crystal	symmetry	system	functional	remark	result
TaSiC2	P63mc	-	SevenNet-l3i5 (machine-learned potential)	-	compression modulus 183 GPa
Na₂PtS₂	Immm	-	HSE12s+SOC	-	computed E_gap 1.98 eV
Pt5Cu	P-62m	-	r2SCAN	-	density of states N(E) averaged over approximately EF ± 0.2 eV 1.556 states/eV per atom; directionally averaged bare plasma frequency 5.059 eV; unscreened plasma energy in the basal plane 5.377 eV; Drude plasma energy ħω_p along the c axis 4.355 eV; orientationally averaged ρλ figure of merit 6.504 10⁻¹⁶ Ω m²; (ρλ)_ab 6.504 10⁻¹⁶ Ω m²
GePb9	R3m	-	LDA	doubtful: it includes the strain energy of another functional's geometry	ΔHf 0.32 eV/atom
Ga₂Al₂P₃Sb	R3m	under +4.5% shear between [0001] and [11̄00]	LDA	doubtful: the gap is so narrow that the bands may be crossed or inverted	computed smallest valence-to-conduction band gap at the same k-point 0.113 eV
W2IrPt	P4/mmm	-	r2SCAN	-	bulk resistivity at room temperature 12.4 μΩ·cm
Pb₃S₂I₂	C2/m	-	PBEsol	-	computed E_gap 1.28 eV
ScRuNiSn	F-43m	-	PET-OMat-S (machine-learned potential)	-	compression modulus 146 GPa
Cs₂S₂O₅	P1	-	r2SCAN	-	compression modulus 15 GPa
Pd8Ag	I4/mmm	-	rev-vdW-DF2	-	density of states N(E) averaged over approximately EF ± 0.4 eV 1.623 states/eV per atom
Bi₃AsSe₃Te₃	R3m	-	r2SCAN+rVV10	-	computed E_gap 0.61 eV
2H-BaNiO3	P63/mmc	-3% uniaxial strain along [0001], other dimensions held	LDA	-	computed smallest valence-to-conduction band gap at the same k-point 1.154 eV